First-principles data

Calculations on the product complex (PC) for the ligand exchange Ir(CH₂CHCH₂)(CO)₃(g) + BH₃(g) → IrH(CO)₃(g) + BH₂CH₂CHCH₂(g) (multiplicity = 1) with ωB97M-V//ωB97X-D3(BJ) (remark: not checked against measurements) yield an enthalpy at 298 K relative to the separated reactants of -97.7 kJ/mol. Calculations on the reactant complex of the gas-phase oxidative addition Rh(acac) + HCl → RhH(acac)Cl (triplet; acac: acetylacetonate) with PW6B95-D3(BJ)//ωB97X-D3(BJ) (remark: not checked against measurements; a ground state's spin is unsure) yield an enthalpy at 298 K relative to the separated reactants of -55.4 kJ/mol.